First-principles data

| formula | space group | system | theory | remark | scalar surface stress ½ Tr f (positive if tensile) [N/m] |
|---|---|---|---|---|---|
| tetragonal PrTeCl(001) surface | P4/nmm | outermost layer half a layer of Cl, subsurface Pr | r²SCAN+rVV10 | 4f levels left out | 1.7 |
| triclinic In7Ga3(01-1) surface | P-1 | outermost layer half a layer of Ga, subsurface In | DFT (r2SCAN) | - | 0.1 |
| monoclinic Mg3TeSe2(010) surface | Cc | outermost layer MgTeSe, subsurface Mg | r²SCAN+rVV10 | - | 0.3 |
| MgZn2-type SmRu2(10-10) surface | - | outermost layer Sm2Ru, subsurface 2 Ru | DFT (r2SCAN) | - | 4.0 |
| triclinic C12H8Cl2CoN4S2(110) surface | P-1 | outermost layer half a layer of H, subsurface H | r²SCAN+rVV10 | - | 0.0 |
| PdAgAu2 | P4/mmm | (111) surface, ending in PdAgAu2 over PdAgAu2 | DFT (r2SCAN) | - | 2.2 |
| tetragonal CaCr2Al10(210) surface | P4/nmm | outermost layer Al (out of 4 Al), subsurface Cr (out of CrAl), Al (out of CrAl), 3 Al (out of 4 Al) and 2 Al | DFT (r2SCAN) | - | 0.7 |
| tetragonal Ba2InO3F(001) surface | P4/nmm | outermost layer F, subsurface Ba | DFT (r2SCAN) | - | 0.6 |
| orthorhombic SrPb(010) surface | Cmcm | outermost layer Sr, subsurface Pb | DFT (r2SCAN) | - | 0.4 |
| Ta3O7F | Cmmm | (010) surface, ending in O over Ta | DFT (r2SCAN) | - | 3.0 |
| double perovskite Sr2CoTeO6(011) surface | - | outermost layer half a layer of Co, subsurface O | r²SCAN+U | - | -0.6 |
| tetragonal Nb4Co4Si7(100) surface | I4/mmm | outermost layer 2 Si, subsurface Si | DFT (r2SCAN) | - | 3.3 |
| tetragonal PdPb2(101) surface | I4/mcm | outermost layer Pb, subsurface Pd | DFT (r2SCAN) | - | 1.4 |
| monoclinic MoP4(001) surface | C2/c | outermost layer 2 P, subsurface Mo | DFT (r2SCAN) | - | 1.0 |
| tetragonal V5Sb4(110) surface | I4/m | outermost layer Sb, subsurface V | DFT (r2SCAN) | - | 0.5 |
| monoclinic Ru2O5(20-1) surface | C2/c | outermost layer O (out of 5 O), subsurface half a layer of Ru, 4 O (out of 5 O) and 2 Ru | DFT (r2SCAN) | - | -1.2 |